DFT results

Sn$_3$PbTe$_4$ (Pm$\bar{3}$m) (at 3 GPa) was studied in DFT-r2SCAN, where its mean atomic volume equals 31.0 A^3/atom.
Within DFT-r2SCAN, Sc6YGaN8 (C2) (remark: doubtful) is found to have an electron band mass of 0.29 mₑ.
C$_4$Cl$_4$S$_3$ (P$\bar{1}$) (at 4.5 GPa) was studied in DFT (LDA), where its calculated lowest direct bandgap equals 1.322 eV.
In experiments on Ar (solid, Fm-3m), the band gap is 14.17 eV (exciton absorption spectrum). Within r2SCAN+D3(BJ)-ATM, Ar (R$\bar{3}$m) is found to have a calculated energy gap of 9.58 eV.
Within MVS, SrZrSb$_2$ (R$\bar{3}$m) is found to have a calculated energy gap of 0.00 eV.
Within DFT-PBEsol, Pt$_6$Al (R$\bar{3}$) is found to have a density of electronic states g(E) within roughly 0.2 eV on either side of the Fermi level of 0.842 states/eV per atom.
Ga$_6$AlInAs$_7$Sb (Cm) (uniaxial [001] strain of -1.5%) was studied in DFT-PBEsol, where its elastic strain energy equals 1.741 meV atom⁻¹ and its uniaxial stress (tension positive) equals -1.491 GPa.
Within DFT-r2SCAN, Ba$_2$SrFe$_3$O$_9$ (P$\bar{3}$m1) is found to have a spin polarization ratio near the Fermi energy of 31.41 % and a maximum spin magnetic moment on a single atom of 3.404 μ_B.
Within DFT-PBEsol, Sn$_2$Zn$_2$SeTe$_3$ (I4/mmm) is found to have a density of electronic states g(E) within roughly 0.2 eV on either side of the Fermi level of 0.300 states/eV per atom.
Ce$_2$O$_3$ (P$\bar{3}$m1) (-4.5% biaxial (11$\bar{2}$0) strain at constant perpendicular cell length) was studied in DFT-HSE06, where its maximum spin magnetic moment on a single atom equals 0.968 μ_B.
Within DFT-r2SCAN, In$_6$NP$_4$As (P3m1) is found to have a mean atomic volume of 24.4 A^3/atom.
Ir12Co2Ru (I4/m) was studied in DFT-r2SCAN, where its mean atomic volume equals 13.9 A^3/atom.
Within DFT-PBEsol, LiNaBi2Se4 (P2/m) is found to have a compression modulus of 39 GPa.
Within PET-OMat-S (machine-learned potential), Y$_2$Re$_2$CSi$_2$ (C2/m) is found to have a formation energy per atom of -0.65 eV atom⁻¹.
Ru$_4$CuAl$_5$ (P4/mmm) (uniaxial [100] strain of +3%) was studied in PET-OMAD-S (machine-learned potential), where its elastic strain energy equals 6.410 meV atom⁻¹ and its uniaxial stress (tension positive) equals 5.245 GPa.
Within HSE06+BSE, β-SnS (+1.6% strain along [010], no Poisson relaxation) is found to have a median optical transition energy of 2.788 eV.
BaSrZrTaO6 (P42/mmc) was studied in GAM, where its density of electronic states g(E) within roughly 0.4 eV on either side of the Fermi level equals 0.207 states/eV per atom.
Within DFT-HSE06, CrPt$_9$Cu$_2$ (P4/mmm) is found to have a magnetic moment of 0.37 μB per atom.
Cs2YScSe4 (P-3m1) (on the lattice of Cs2YScS4) was studied in SevenNet-l3i5 (machine-learned potential), where its compression modulus equals 62 GPa.
Within SOGGA11, Sr$_2$Ag$_2$MnO$_2$Se$_2$ (I4/mmm) is found to have a magnetic moment of 0.51 μB per atom.
Within DFT-r2SCAN, Al2O3 (Pbcn) is found to have an electron band mass of 0.38 mₑ.
Within MACE-MPA-0 (machine-learned potential), CoNi3Al4 (Pmmm) (+1% biaxial strain in the (100) plane) is found to have an elastic strain energy of 1.422 meV atom⁻¹ and a half-trace of the in-plane stress tensor (compression negative) of 1.923 GPa.
In the lab, unstrained YN (Fm-3m) shows a band gap of 1.5 eV. B1 YN ((110) biaxial strain, ε = -0.8%) was studied in QSGW, where its calculated energy gap equals 1.31 eV.
Within r2SCAN+rVV10, Pt3S2Se2Te2 (P3m1) (+3% uniaxial strain along [11-20]) is found to have a density of electronic states g(E) within roughly 0.2 eV on either side of the Fermi level of 0.260 states/eV per atom, an elastic strain energy of 6.829 meV atom⁻¹ and a uniaxial stress (tension positive) of 3.414 GPa.
Within DFT-r2SCAN, NaSbV$_4$O$_{12}$ (P$\bar{1}$) ((001) biaxial strain, ε = +1%) (remark: doubtful) is found to have a harmonic mean of the directional hole effective masses of 4.548 mₑ.
Ga$_5$NAs$_3$Sb (R3m) was studied in WC (remark: doubtful: it includes the strain energy of another functional's geometry), where its formation energy per atom equals -0.14 eV atom⁻¹.
CaMg2S3 (C2/m) was studied in DFT-HSE06, where its calculated lowest direct bandgap equals 4.539 eV, its harmonic mean of the directional hole effective masses equals 0.514 mₑ, its arithmetic mean of the Voigt and Reuss shear moduli equals 46.97 GPa, its aggregate Young's modulus Y (VRH) equals 115.6 GPa, its isotropic Poisson ratio (VRH) equals 0.231 and its polycrystalline longitudinal sound velocity equals 7.122 km s⁻¹.
ZrS2O8 (C2/m) (on the lattice of PtS2O8) was studied in HSE06+BSE, where its lowest direct exciton binding energy equals 1.917 eV, its photon energy of the first optically allowed exciton resonance equals 4.195 eV, its absorption edge at α = 10 μm⁻¹ equals 4.300 eV, its power reflection coefficient at 589 nm equals 8.166 % and its refractive index at a wavelength of 589 nm equals 1.800.
Within DFT-PBEsol, K$_2$Ga$_2$As$_3$ (P2$_1$/c) (uniaxial [100] strain of +1.5%) is found to have a minimum optical phonon frequency ω$_{min}$ at the Γ point (imaginary modes negative) of 27.42 1/cm.
chalcopyrite CuTlTe$_2$ was studied in DFT-HSE06, where its density of electronic states g(E) within roughly 0.2 eV on either side of the Fermi level equals 0.015 states/eV per atom.
Within TASK, SrCaBi$_4$O$_8$ (Cm) (remark: doubtful) is found to have a harmonic mean of the directional hole effective masses of 2.099 mₑ.
Within DFT-HSE06, Cu$_3$GeTe$_4$ (I$\bar{4}$2m) is found to have a calculated energy gap of 0.00 eV.